First-principles data

Calculations on the Zn(10-10)/monolayer WSe2 contact with r2SCAN+rVV10 with HSE06 band edges (remark: this method failed a lab check: a barrier's change between two contacts, against spectra) yield an electron barrier of 0.88 eV and a hole barrier of 0.87 eV.
Calculations on S in place of Si at the interface of C54-TiSi2(111) on Si(001) (1.12×10¹⁴ per cm²) with r2SCAN (remark: a lone dopant may differ; an idealized interface; this method failed its lab check) yield an electron barrier of 0.35 eV and a hole barrier of 0.43 eV.
Calculations on a CuZn(110) coating on rhombohedral trifluoride-structured AlF3(01−12) with r2SCAN+rVV10 with HSE06 band edges yield an electron barrier of 2.04 eV.
With r2SCAN+rVV10 with HSE06 band edges, we obtain for LiGa(110) on a BP(110) substrate (remark: this method failed a lab check: a barrier's change between two metals on one substrate) an electron barrier of 1.32 eV and a hole barrier of 0.63 eV.